DFT results

formula, case, functional, remark, quadrupole coupling C_Q of ⁶⁷Zn [MHz]
amorphous In-Ga-Zn oxide (In:Ga:Zn = 1:1:2), "Zn atom (bonded to 4 O at 1.90 to 2.03 Å), defect-free, quenched sample 4", LAK on r2SCAN geometries, "such values missed their lab check; a learned potential made the glass; the sign means little, as η is near 1", -19.1
"InGaZnO₄ (amorphous, low density, 4.75 g/cm³)", "Zn atom (bonded to 4 O; 2.27 Å from the defect) at an O vacancy (charge +2; the missing O was bonded to 2 In and 1 Zn; nearest metals In at 2.2 Å, Zn at 2.3 Å, In at 2.4 Å, Ga at 3.2 Å and In at 3.5 Å)", LAK on r2SCAN geometries, such values missed their lab check; a learned potential made the glass; includes a lasting rearrangement of the glass, 42.7